DFT results

Compound & Symmetry & Case & Method & Lowest optical phonon at the zone centre (negative if imaginary) [cm⁻¹] \\
\hline
TiWS2Se2 & P-3m1 & at 6 GPa & r²SCAN+D3(BJ) & 50.10 \\